Q: What does r2SCAN+rVV10 give for SbTe₃ (Im3̄m)?
A: The mass per unit volume is 6.68 g/cm³, the energy relative to the most stable decomposition products is 123 meV atom⁻¹, the cohesive energy is 2.53 eV/atom and the density of states at the Fermi level is 0.53 per eV per atom.

Task: estimate the r²SCAN result for the (022̄1) Bi₂Hf₃Ta₃ surface (R32).
Answer: WF 3.71 eV

Q: What does the RPA on two polymorphs give for BaSO4 (Pnma)?
A: The random-phase approximation (RPA) correction to the energy with respect to the initial structure is 0.0 meV atom⁻¹ and the RPA energy relative to the starting structure is 0.0 meV atom⁻¹.

Q: What does r²SCAN give for InNi₂Ti₂ (P4/mbm)?
A: The bulk modulus B0 is 151 GPa.

Q: What does r2SCAN+rVV10 give for Ca₂S₄Zr (Pbam)?
A: The net spin moment is 0.00 μB/atom.

Q: What does r2SCAN+rVV10 give for GaHfO₆Sb (P2₁2₁2)?
A: The formation energy from the elements is -2.51 eV/atom.

Q: What does r²SCAN give for the (101) AgLa₂O₄ surface (I4/mmm)?
A: The γ_surf is 0.93 J/m^2.

Q: What does r2SCAN+rVV10 give for TlFeTe2 (Fdd2)?
A: The net spin moment is 0.00 μB/atom.

Task: estimate the r2SCAN+U result for Cu₇LaO₁₂ (Im3̄).
Answer: G 96 GPa and E 249 GPa

Q: What does r²SCAN give for Ba2OI2 (Ibam)?
A: The mass per unit volume is 4.95 g/cm³, the energy relative to the most stable decomposition products is -40 meV atom⁻¹ and the cohesive energy is 4.37 eV/atom.

Task: estimate the r²SCAN result for HgNa₂O₂ (I4/mmm).
Answer: mass per unit volume 6.06 g/cm³, energy relative to the most stable decomposition products -143 meV atom⁻¹ and cohesive energy 2.87 eV/atom

Q: What does r2SCAN+rVV10 give for Ga₂Mg₂N₅P (Cmc2₁)?
A: The formation energy from the elements is -0.93 eV/atom.

Task: estimate the r2SCAN+rVV10 result for Be₄HgSe₅ (Cmc2₁).
Answer: formation energy from the elements -0.76 eV/atom

Q: What does r2SCAN+rVV10 give for CNbO₄ (P2₁/c)?
A: The net spin moment is 0.00 μB/atom.

Task: estimate the r²SCAN result for AcPdO3 (Pnma) (remark: the crystal is unstable).
Answer: energy released on O₂ uptake 1.19 eV per molecule

Q: What does derived from G0W0 from HSE06 give for As16O41 (C2) (start: HSE06)?
A: The G0W0 correction to the HSE06 band gap is 1.48 eV.